DFT results

Crystal & Symmetry & System & Method & Remark & Result \\
\hline
isolated V⁰–Cd⁰ atom pair & - & lowest-lying state found, classical elastic scattering, repulsive part of the interaction, vs. relative kinetic energy & scalar-relativistic PBE0 & not checked against measurements & cross section for momentum transfer at an energy of 100 eV 4.30 Å²; cross section for momentum transfer at an energy of 300 eV 2.59 Å²; cross section for momentum transfer at an energy of 1000 eV 1.40 Å²; cross section for momentum transfer at an energy of 3000 eV 0.729 Å² \\
isolated Pd⁰–Pt⁰ atom pair & - & lowest-lying state found, classical elastic scattering, repulsive part of the interaction, vs. relative kinetic energy & scalar-relativistic Hartree-Fock & not checked against measurements & cross section for momentum transfer at an energy of 100 eV 5.29 Å²; cross section for momentum transfer at an energy of 300 eV 3.46 Å²; cross section for momentum transfer at an energy of 1000 eV 2.05 Å²; cross section for momentum transfer at an energy of 3000 eV 1.17 Å² \\
an O vacancy with 2 N in place of 2 O beside it near the interface of amorphous HfO2 on amorphous InGaZn4O7 & - & 0.2 Å into the amorphous HfO2 from interface 1 & HISS & one site in one model; the glass itself may hold the carrier; the defect moves or rebonds away from this site; the same calculation in HSE06 missed its lab check & +4/+1 CTL referenced to the VBM of amorphous InGaZn$_{4}$O$_{7}$ 2.95 eV; +1/0 CTL referenced to the VBM of amorphous InGaZn$_{4}$O$_{7}$ 3.19 eV \\
N on O's site in amorphous In-Ga-Zn oxide (In:Ga:Zn = 3:2:1) & - & at an O site originally bonded to Zn at 2.01 Å, In at 2.04 Å, In at 2.10 Å & HSE06 & a learned potential made the glass; not checked against measurements, and a related check on crystals missed; one site in one model & (+/-) CTL above the VBM 1.41 eV \\
AlO + O channel of gas-phase AlO$_{2}$ dissociation & - & - & PBE0-D3(BJ)//ωB97X-D3(BJ) & not checked against measurements & BDE at 0 K 3.72 eV \\
Dy-doped tetragonal (P42/nmc) HfO$_{2}$ with Dy on 12.5% of cation sites and compensating vacancies on 3.12% of O sites & - & zero pressure, one Hf$_{28}$Dy$_{4}$O$_{62}$ SQS & r²SCAN & not checked against measurements; the tetragonal cell is distorted, and is tetragonal only on average; the cell is held, and may deform if free & ⟨ε$_{∞}$⟩ 4.63 \\
a-InZnO (In:Zn = 1:1) & - & O atom (bonded to 3 In and 1 Zn; 3.86 Å from the defect) at interstitial H (charge +1; as a hydroxyl; nearest metals Zn at 2.5 Å, In at 2.6 Å, In at 2.6 Å, Zn at 2.6 Å and Zn at 2.9 Å) & r²SCAN & such values missed their lab check; a learned potential made the glass; includes a lasting rearrangement of the glass & electric quadrupole coupling constant C_Q of the O-17 nucleus 2.12 MHz; EFG asymmetry parameter η 0.62 \\
amorphous InGaZnO_x (In/Ga/Zn molar ratio 1/1/2) & - & O atom (bonded to 1 In, 1 Ga and 2 Zn; to 1 In, 1 Ga and 1 Zn without the defect; 3.98 Å from the defect) at interstitial H (charge -1; as a hydroxyl; nearest metals Zn at 2.3 Å, Zn at 2.4 Å, In at 2.5 Å, Zn at 2.8 Å and Zn at 3.1 Å) & r²SCAN & not checked against measurements; a learned potential made the glass; metals trap two of the electrons, and in HSE06 such forms are almost never as stable as charge +1; without the cell's charged background, about 0.2 eV higher per unit of positive charge; with the core hole its sign may differ & initial-state O 1s core-level binding energy shift relative to the O average in the defect-free film 0.30 eV; defect-induced initial-state shift in the O 1s binding energy of the same atom 0.17 eV \\
AlH$_{2}$Br* ⟶ AlH$_{2}$* + Br* at the Al-terminated (110) facet of γ-phase TiAl & - & - & r2SCAN+rVV10//rev-vdW-DF2 & this method puts whole depositions too far uphill; a bond is so stretched that an adsorbate may be little more than its pieces; the slab's lower magnetic state isn't used & ΔE$_{rxn}$ (species adsorbed separately) 0.48 eV \\
single Sb atom on free-standing pristine h-BN monolayer & - & - & r2SCAN+rVV10 & not checked against measurements; assumes that the spin changes freely & penetration barrier through the sheet from the landing site 9.95 eV \\
TaC (tantalum monocarbide) & Fm-3m & randomly distributed Ta vacancies, concentration 12% on the tantalum sublattice, 5.8 per 100 sites overall, frozen ions, orientationally averaged & PBEsol + Kubo-Greenwood & not checked against measurements; some light atoms bonded to each other & residual electrical resistivity 74.3 uOhm cm; concentration-normalised residual resistivity of the defects 13 μΩ cm per % of sites \\
bare Cu(111) & - & Cl atom (in CH3Cl2Si; bonded to Si, and to Cu of the surface) of reacted SiMeCl3 (split into CH3Cl2Si (on Cu) and Cl (on Cu)), coverage 1.14 per nm² & PBEsol ΔSCF on r2SCAN+rVV10 geometries & its lab check passed, but had no case like this; other products may be lower & Cl 2p3/2 BE (vs. E$_{F}$, one-point calibration to experiment) 198.97 eV \\